Computed values

formula	symmetry	functional	remark	result
Sr$_3$Sn$_4$	Cmcm	r²SCAN	-	DOS at the Fermi level 0.43 per eV per atom
Li$_4$RaN$_2$	I4$_1$/amd	r²SCAN	-	energy above the ground-state hull 16 meV per atom; cohesive energy per atom 2.90 eV atom⁻¹; density ρ 4.33 g/cm^3; formation energy E$_f$ calculated with spin–orbit coupling (SOC) -0.425 eV atom⁻¹
RbTh2(PO4)3	C2/c	r²SCAN shifted to the HSE06 gap	-	principal refractive index at 589 nm (axis inclined 32° to c) 1.71; refractive index n along [010] at λ = 589 nm 1.74; index of refraction at 589 nm along a principal axis tilted 44° from a 1.75
LaSc$_4$Cu$_5$	P4/mmm	r²SCAN	-	bulk resistivity times mean free path along the axis where the product is largest 24.0 ×10⁻¹⁶ Ω m²
ScZr$_2$Al	P4/mmm	r²SCAN	-	Fermi-level DOS projected onto Sc 3d orbitals (per eV per Sc atom) 0.97; Fermi-level DOS projected onto Zr 4d orbitals (per eV per Zr atom) 1.25; Fermi-level DOS projected onto Al 3p orbitals (per eV per Al atom) 0.15
CaMo13P9	P-6m2	r²SCAN	-	DOS at the Fermi level 0.53 per eV per atom
TmNiSb	F-43m	r²SCAN shifted to the HSE06 gap	4f levels left out	RI (long-wavelength limit) 3.95; electronic contribution to the dielectric constant 15.6; refractive index at a wavelength of 589 nm 4.80; E$_{onset}$ (direct absorption, α = 1/μm) 1.52 eV; theoretical absorption onset energy minus bandgap 1.12 eV; E$_{onset}$ (direct absorption, α = 10/μm) 1.57 eV
Ag3UBr2F6	C2/m	r²SCAN+U shifted to the HSE06 gap	-	RI (long-wavelength limit) 1.79; electronic contribution to the dielectric constant 3.22; refractive index at a wavelength of 589 nm 1.84; long-wavelength refractive-index anisotropy 0.111; 589 nm birefringence 0.124; V$_d$ 20
SrCu$_3$Zn	Imma	r²SCAN	metallic, and in good metals electrons carry most of the heat	bulk-to-shear modulus ratio 2.59; longitudinal wave speed c$_L$ 4.03 km s⁻¹; shear wave velocity 2.04 km s⁻¹; average sound velocity 2.28 km s⁻¹; Debye temperature T$_D$ 255 K; minimum lattice thermal conductivity 0.64 W/m·K
Ba$_2$LaNbO$_6$	I4/m	HSE06	-	theoretical band gap 4.6 eV
LiAlP$_2$Se$_6$	C2	r²SCAN+rVV10	-	electron effective mass parallel to the layers 0.68 m_e; n-type DOS effective mass 2.6 m_e; 300 K effective density of conduction-band states N$_C$ 1e+20 cm^-3; energy of the next conduction band above the lowest one 0.08 eV; hole effective mass 1.3 m_e; m$_h$* (∥ layers) 0.98 m_e
La$_2$Mn$_2$C$_2$N	C2/m	r²SCAN	-	volume 14 Å3/atom
KLiS$_2$O$_7$	P-1	r²SCAN with spin–orbit coupling	-	valence-band spin-splitting energy 0.00 meV; valence-band spin-splitting coefficient α 0.00 eV Å; conduction-electron spin splitting 0.00 meV; CB spin-splitting coefficient α 0.00 eV Å
SrLa$_2$P	R-3m	r²SCAN+rVV10	-	ε′(633 nm) -1.7; ε$_2$ at 633 nm 6.2
ZnInGa	C2/m	r²SCAN	-	absolute value of eQV_zz/h at the indium nucleus 170 MHz; highest In NQR frequency 26.2 MHz; EFG tensor eigenvalue V$_{zz}$ for Ga -0.94 ×10²¹ V/m²; asymmetry parameter η of the Ga EFG tensor 0.77; absolute value of eQV_zz/h at the gallium nucleus 3.89 MHz; highest Ga NQR frequency 2.13 MHz
Sr$_2$IrPt$_3$Sb$_4$	P-4m2	r²SCAN	-	ε′(633 nm) -3.0; ε$_2$ at 633 nm 12